Task: estimate the PBE0-D3(BJ) result for gaseous ScBr3 (10 Pa in 100 Pa of N2) (remark: not checked against measurements).
Answer: log10 f_monomer at equilibrium, formula-unit basis, 100 °C -6.9, log10 f_monomer at equilibrium, formula-unit basis, 200 °C -4.0, log10 f_monomer at equilibrium, formula-unit basis, 300 °C -2.2 and log10 f_monomer at equilibrium, formula-unit basis, 400 °C -0.8

Task: estimate the r2SCAN ΔSCF result for an O atom (neighbours Ga at 1.86 Å (which has 5 O), In at 2.09 Å (5 O), In at 2.12 Å (5 O); 3.39 Å from the defect) at an O vacancy holding one H (charge -1; as H on metal; the missing O was bonded to 3 In and 1 Zn; nearest metals Zn at 1.6 Å, In at 2.0 Å, In at 2.3 Å, In at 2.5 Å and Ga at 3.6 Å) in amorphous InGaZnO4 (remark: not checked against measurements; a learned potential made the glass; metals trap two of the electrons, and in HSE06 such forms are almost never as stable as charge +1; without the cell's charged background, about 0.2 eV higher per unit of positive charge).
Answer: XPS chemical shift ΔEb of the O 1s level relative to its mean in the defect-free film -0.40 eV

Q: What does r2SCAN+rVV10 with HSE06 band edges give for Zn on B's site in hexagonal BN (remark: this method missed its lab check)?
A: The max. stable charge state q is 1 e and the q_min (lowest stable charge state) is -1 e.

Q: What does r2SCAN meta-GGA give for the nearest metal to an H on metal at an O vacancy holding one H (charge -1; with two electrons trapped on metals) in amorphous In-Ga-Zn oxide (In:Ga:Zn = 2:3:1) (remark: such values missed their lab check; a learned potential made the glass; most sites may ionize in a larger cell; some sites include a lasting rearrangement of the glass; most sites are probably less stable than at charge +1)?
A: The mean absolute ⁷¹Ga quadrupolar coupling constant C_Q over 6 sites where that atom is Ga is 20.8 MHz, the lower end of the range of unsigned ⁷¹Ga quadrupole couplings C_Q at 6 such gallium sites is 14.3 MHz, the absolute ⁷¹Ga C_Q (highest of 6 sites where that metal is Ga) is 37.6 MHz and the 1σ scatter in the magnitude of C_Q(⁷¹Ga) over 6 sites occupied by Ga is 9.0 MHz.

Task: estimate the RPBE result for Rh(111) under 3% of biaxial compression.
Answer: work function 5.04 eV

Q: What does RPBE//rev-vdW-DF2 give for Mo(C6H6)(NH3) adsorbed on Mo/N-terminated β-Mo2N(001) (remark: the same calculation in rev-vdW-DF2 missed its lab check; close to its periodic image, so may depend on the cell's size; some starts fell apart, so it may be short-lived)?
A: The formation energy relative to Mo(s), CH4(g), NH3(g) and H2(g) is 7.80 eV.

Q: What does DFT-LDA give for antipolar orthorhombic Pbca Hf0.5Zr0.5O2 (on a (001) polar-phase template at -1% epitaxial strain, in its own energetically favored orientation, one Hf16Zr16O64 quasirandom configuration) (remark: not checked against measurements)?
A: The energy relative to the polar o-phase (Pca2_1) film is -20.7 meV per formula unit.

Q: What does r2SCAN meta-GGA give for one carbon atom captured by a single vacancy in W [#229] (C neighboring 5 W, incl. vacancy formation, μ_C from CH4 with H2 as product) (remark: not checked against measurements)?
A: The heat of solution without zero-point correction is 4.84 eV and the ZPE-corrected solution energy is 4.28 eV.

Q: What does r2SCAN on HSE06 geometries give for interstitial Fe in monoclinic HfO2 [P21/c] (charge -1, spin 1/2, about C1 symmetry, nucleus: Fe with 4 O at 1.95 to 2.20 Å and 5 Hf at 2.55 to 2.74 Å, part of the defect and with the most spin) (remark: transition-metal guests' couplings missed their lab check; the orbital term is left out, and may be large)?
A: The isotropic ⁵⁷Fe hyperfine coupling constant A_iso is -16.1 MHz and the iron-57 axial hyperfine constant (A∥ − A_iso)/2 is -10.4 MHz.

Task: estimate the B3LYP-D4/C-PCM result for the intermediate in the aqueous cleavage of the Si-O bond of Si(OSiH3)2(CH3)-OSiH3 (a cluster model of a low-k organosilicate) by water (helped by ethylenediamine) (3 further explicit waters, etchant at 1 mol/L, associative path; at this point: adduct).
Answer: Si–O distance to the leaving group 1.824 Å

Task: estimate the LAK result for substitutional Al_N in the a-HfO2-based stack between TiN(111) electrodes, O excess 5.2 nm⁻² (interface 1, first electrode layer from the oxide, 6 titanium neighbours, N = 8.6×10¹³ cm⁻²) (remark: one site in one model; the defect moves or rebonds away from this site; includes a wider rearrangement of the stack; only its sign was checked against measurements).
Answer: shift in electron barrier height (positive if the EWF increases) 0.38 eV

Q: What does ωB97M-V/SMD//B3LYP-D4 give for aqueous-phase scission of the scandium–nitrogen bond in Sc(OH)2(H2O)-NHSc(OH)2(H2O) (a molecular model for ScN) by the OH⁻ ion (reactants plus 3 explicit H2O, etchant conc. 1 M, hydrolysis route) (remark: this method missed its lab check; the metal has fewer neighbors than in many solids, so may react far more easily than its film; the metal may hold too few waters; ωB97M-V's barriers on metals are below measured ones; forms with a further bridge, which can be much lower, were left out)?
A: The Gibbs free energy of activation ΔG‡ at 25 °C for the greatest climb from the reactants or any previously reached minimum is 44.0 kJ mol⁻¹ and the common logarithm of the transition-state theory (TST) rate per bond per second in 1 molar etchant at 25 °C is 5.1.

Task: estimate the r2SCAN-D4//ωB97X-D3(BJ) result for gaseous MnO (name: manganese monoxide).
Answer: vertical ionisation energy (VIE) 9.00 eV

Q: What does rev-vdW-DF2 give for NH2 on the mixed cobalt/silicon-terminated CoSi (100) surface (remark: this method missed its lab check)?
A: The reaction energy of formation from gaseous NH3 and gaseous H2 is -0.94 eV.

Q: What does HSE06 ΔSCF give for an O atom (bonded to 2 Ga at 1.78 to 1.93 Å and 1 Al at 1.92 Å; 2.7 Å from the defect's centre; 0.7 Å into the amorphous InGaZnO4 from the interface) at an O vacancy with added F (charge +1; 2.3 Å into the amorphous InGaZnO4 from the interface) in a stack of a-Al2O3 on a-InGaZnO4 (remark: atoms' shifts narrowly missed their lab check; one small model of the interface)?
A: The O 1s core-electron binding energy shift (ΔCEBE), zeroed at the interior average of the amorphous InGaZnO4 film without the defect is 0.64 eV.

Q: What does HSE06 hybrid DFT give for O on Se's site in free-standing monolayer GaSe (remark: depends on the cell's size; the defect holds the carrier little better than the perfect sheet does; such values missed their lab check)?
A: The (-1/-2) charge transition level above the VBM is 3.54 eV, the (-1/-2) charge transition level below the CBM is -0.70 eV and the CTL (-1/-2) w.r.t. vacuum is -2.77 eV.